tetragonal titanium tin oxide TiSnO4 (#119) by r2SCAN+rVV10 → highest Γ-point phonon frequency without LO–TO splitting 789 cm-1, dominant Raman peak position (120–400 cm⁻¹ window) 261 cm-1, differential Raman cross-section per unit volume of the most intense peak between 120 and 400 cm⁻¹ 193.0 10⁻⁹ per cm and steradian, Raman efficiency summed over all non-longitudinal modes between 120 and 400 cm⁻¹ 407.5 10⁻⁹ per cm and steradian, integrated intensity of the strongest Raman peak between 120 and 400 cm⁻¹ relative to the whole spectrum 6 %
rhombohedral yttrium scandium chloride YScCl6 (#146) by r2SCAN+rVV10 → highest Γ-point phonon frequency without LO–TO splitting 321 cm-1, dominant Raman peak position (120–400 cm⁻¹ window) 265 cm-1, differential Raman cross-section per unit volume of the most intense peak between 120 and 400 cm⁻¹ 120.7 10⁻⁹ per cm and steradian, Raman efficiency summed over all non-longitudinal modes between 120 and 400 cm⁻¹ 210.2 10⁻⁹ per cm and steradian, integrated intensity of the strongest Raman peak between 120 and 400 cm⁻¹ relative to the whole spectrum 37 %
monoclinic Cs2GeS3 (#12) by r2SCAN+rVV10 → highest Γ-point phonon frequency without LO–TO splitting 433 cm-1, dominant Raman peak position (120–400 cm⁻¹ window) 353 cm-1, differential Raman cross-section per unit volume of the most intense peak between 120 and 400 cm⁻¹ 322.6 10⁻⁹ per cm and steradian, Raman efficiency summed over all non-longitudinal modes between 120 and 400 cm⁻¹ 719.4 10⁻⁹ per cm and steradian, integrated intensity of the strongest Raman peak between 120 and 400 cm⁻¹ relative to the whole spectrum 31 %
Lu5YNiCu3 (P4mm) by r2SCAN → highest Γ-point phonon frequency without LO–TO splitting 143 cm-1, lowest optical phonon frequency 33 cm-1, vibrational frequency of yttrium moving in phase with its own copies 99 cm-1